Simulation summary

Q: What does GW (G0W0@PBE) give for ordered GeS0.25Se0.5Te0.25 (space group Pm) (+2% uniaxial strain parallel to [100])?
A: The calculated E_g^dir is 1.078 eV.

Q: What does MACE-MPA-0 (machine-learned potential) give for TiTaC (space group R3m)?
A: The volume per atom is 13.5 A^3/atom.

Q: What does mBJ give for Sc2GaY3N6 (space group Cm)?
A: The calculated band-gap energy is 1.64 eV.

Task: estimate the GGA-PBE result for Sc2PBr3 (space group P4/mmm).
Answer: ΔE_f -1.33 eV per atom

Q: What does GGA-PBE give for PtPd3Si4 (space group Amm2)?
A: The volume per atom is 14.7 A^3/atom.

Task: estimate the GGA-PBE result for ordered GeS0.6Se0.4 (space group Imm2).
Answer: ΔE_f -0.21 eV per atom

Task: estimate the GGA-PBEsol result for ordered Ge0.25Si0.75O2 (space group Pmmm) (-0.5% uniaxial strain parallel to [001]).
Answer: longest Ge–X distance (X = first-shell neighbor) 1.881 Å and mean ε_trans 0.049 %

Task: estimate the GGA-PBEsol result for MoZn7 (space group Fm-3m).
Answer: a 7.658 Å, ρ_calc 8.187 g/cm³ and avg. NN distance r_NN 2.708 Å

Task: estimate the MACE-MPA-0 (machine-learned potential) result for ordered Hf0.25Zr0.25Ti0.5N (space group Pmmm).
Answer: ΔE_f -1.73 eV per atom

Q: What does GGA-PBEsol give for ordered W0.125Mo0.875N (space group P-6m2) (-3% strain along [1-100], no Poisson relaxation)?
A: The elastic strain energy is 19.65 meV per atom and the σ (uniaxial, tension positive) is -21.76 GPa.

Q: What does r²SCAN give for bismuth niobate (space group P-4m2)?
A: The ΔE_f is -2.03 eV per atom.

Task: estimate the PET-OMAD-S (machine-learned potential) result for Mg3Cu3As4 (space group P-43m) (remark: without LO-TO splitting).
Answer: highest optical phonon frequency at Γ 275 1/cm

Q: What does GGA-PBE give for TaWC2 (space group P4/mmm) (biaxial ε_∥ = -1.2%, (001) plane)?
A: The calculated band-gap energy is 0.00 eV.

Q: What does PBE+U give for LiCr2Ga3O8 (space group R3m)?
A: The net magnetization is 0.43 μ_B/atom.

Q: What does GGA-PBEsol give for KMgBO3 (space group P6_3/mmc)?
A: The lowest ω_opt(Γ) (< 0 if imaginary) is 123.3 1/cm, the orientationally averaged electronic relative permittivity ε_r,∞ is 2.880, the static refractive index n(0) averaged over directions is 1.697 and the signed birefringence (n_ε − n_ω) is -0.074.

Q: What does WC give for a sheet of tungsten ditelluride (uniaxial strain ε_yy = +4%, y in-plane and ⊥ shortest lattice vector)?
A: The near-Fermi-level density of states (DOS, window half-width ≈ 0.2 eV) is 0.228 states/eV per atom, the elastic strain energy is 19.43 meV per atom and the in-plane uniaxial stress (+ tensile, − compressive) is 3.970 N/m.

Task: estimate the WC result for TiNbGe2 (space group Pmm2) (at the lattice parameters of TiVGe2).
Answer: near-Fermi-level density of states (DOS, window half-width ≈ 0.2 eV) 0.476 states/eV per atom and average electron speed at the Fermi level 5.439 10⁵ m/s

Q: What does LDA give for molybdenum(VI) oxide-II (space group P2_1/m) (-0.5% uniaxial strain parallel to [010])?
A: The elastic strain energy is 0.250 meV per atom and the σ (uniaxial, tension positive) is -1.286 GPa.

Q: What does PET-OMAD-S (machine-learned potential) give for ordered Ge1.5Si1.5N4 (space group P-6) (biaxial ε_∥ = +2%, (0001) plane)?
A: The volume per atom is 11.7 A^3/atom.

Task: estimate the PBE0@PBE result for sphalerite (zinc sulphide) (biaxial ε_∥ = +1%, (001) plane).
Answer: calculated band-gap energy 4.19 eV
When unstrained ZnS (sphalerite, F-43m) is measured, the band gap is 3.6 eV.

Task: estimate the PET-OMat-S (machine-learned potential) result for Si5P6O25 (space group R-3) (+2.4% biaxial strain in the (0001) plane).
Answer: volume per atom 12.8 A^3/atom

Q: What does LDA give for a sheet of germanium selenide (-2% in-plane biaxial strain)?
A: The lowest ω_opt(Γ) (< 0 if imaginary) is 76.12 1/cm.

Q: What does RPBE+D3 give for PbSiCl6 (space group C2) (+2.4% strain along [100], no Poisson relaxation) (remark: doubtful)?
A: The conduction-band effective mass is 2.10 m_e.

Q: What does SevenNet-l3i5 (machine-learned potential) give for Pb2NbZrO6 (space group P4/mmm) (remark: without LO-TO splitting)?
A: The highest optical phonon frequency at Γ is 619 1/cm.

Task: estimate the GGA-PBE result for ordered Mg0.4Cd0.2Hg0.4Se (space group I-4m2).
Answer: calculated band-gap energy 0.52 eV

Task: estimate the GGA-PBEsol result for Ca4ZrO6 (space group R-3c).
Answer: hole effective mass m_h* harmonically averaged over directions 1.728 m_e

Q: What does GGA-PBE give for a sheet of ordered Sn0.5Ge0.5Se0.5Te0.5?
A: The calculated band-gap energy is 0.69 eV.

Task: estimate the r²SCAN result for ordered Zr0.25Ti0.75N (space group Cmmm) (biaxial ε_∥ = +1.6%, (001) plane).
Answer: near-Fermi-level density of states (DOS, window half-width ≈ 0.2 eV) 0.426 states/eV per atom, elastic strain energy 8.992 meV per atom and half-trace of the in-plane stress tensor (compression negative) 8.741 GPa

Task: estimate the LDA result for TiTaSi4 (space group P2_1/m) (ordered P21/m structure with 67% unlike-atom pairs).
Answer: volume per atom 14.1 A^3/atom

Task: estimate the PET-OMat-S (machine-learned potential) result for MnPd (space group R-3m) (remark: not the ground state).
Answer: ΔE_f -0.07 eV per atom

Task: estimate the rev-vdW-DF2 result for h-BN (space group P63/mmc) (+1.5% biaxial strain in the (0001) plane).
Answer: elastic strain energy 12.88 meV per atom and half-trace of the in-plane stress tensor (compression negative) 14.90 GPa

Task: estimate the r2SCAN+D4 result for copper gallium oxide (space group P3m1).
Answer: average electron speed at the Fermi level 1.709 10⁵ m/s, near-E_F spin polarization -58.64 % and maximum local spin moment 0.181 μB